| Compound | Case | Method | Wiberg index of the scissile Si–Ge bond to the leaving group | q_IAO(central Si) [e] | IAO atomic charge on the departing Ge atom [e] |
|---|---|---|---|---|---|
| third transition state (TS3) in the aqueous H2SO5 oxidation of the Si-Ge bond of the SiH(OH)2-GeH3 cluster model of SiGe | 3 further explicit waters, etchant at 1 mol/L, its parts already together, multistep oxidation; at this point: Ge-O forms, Si-Ge breaks, O-O breaks and H transfer | ωB97M-V/SMD//B3LYP-D4 | 0.69 | 1.33 | 0.25 |
| second transition state (TS2) of Si–Ge bond oxidation by the HO2⁻ anion in water, SiF3–Ge(GeH3)3 SiGe model cluster | 3 further explicit waters, etchant at 1 mol/L, multistep oxidation; at this point: Ge-O forms, Si-Ge breaks, O-O breaks and H transfer | ωB97M-V/SMD//B3LYP-D4 | 0.56 | 1.84 | -0.18 |